First-principles data

formula	space group	case	theory	remark	result
C49 TiSi2	Cmcm	(001) surface, 5.3 Å film	revPBE	doubtful: it includes the strain energy of another functional's geometry	E_surf 1.58 J m-2
trigonal GaAl₂P₃(112̄0) slab	P3m1	t_film = 7.7 Å	PBE	-	CBM depth below vacuum 4.33 eV
TaNbC2	P-3m1	neutral Ta vacancy, 32-atom cell, from the pure elements	PBEsol	-	formation energy 6.48 eV
orthorhombic PtPdGeSi(010) slab	Pmc2₁	t_film = 6.1 Å	revPBE	-	D(E) averaged from about 0.2 eV below to about 0.2 eV above EF 0.435 states/eV per atom